At the DFT (r2SCAN) level, aluminum nitride (AlN) in P6<sub>3</sub>mc, no. 186 (B4 structure, tensile axis ∥ [10-11], uniaxial stress state) shows a bond distance r_Al–N (bond with the largest elongation, ε<sub>tensile</sub> = 12.5%) of 2.031 Å, a bond distance r_Al–N (bond with the largest elongation, ε<sub>tensile</sub> = 15%) of 2.074 Å, a bond distance r_Al–N (bond with the largest elongation, ε<sub>tensile</sub> = 17.5%) of 2.130 Å, a bond distance r_Al–N (bond with the largest elongation, ε<sub>tensile</sub> = 20%) of 2.225 Å, a bond distance r_Al–N (bond with the largest elongation, ε<sub>tensile</sub> = 20.6%) of 2.260 Å and a bond distance r_Al–N (bond with the largest elongation, ε<sub>tensile</sub> = 21.2%) of 2.312 Å.